Calculated properties

r2SCAN+rVV10 predicts that the (20-21) BaAu<sub>2</sub> surface (P6/mmm) has a surface energy γ of 0.83 J/m².
r²SCAN predicts that the (0001) surface of SmPdP (P63/mmc) has a surface energy γ of 1.53 J/m².
PBE gives the (100) LiIrB surface (Fddd) a surface energy γ of 1.73 J/m².
r2SCAN+rVV10 predicts that the (0001) Ba<sub>2</sub>Be<sub>3</sub>O<sub>5</sub> surface (P321) has a surface energy γ of 0.50 J/m².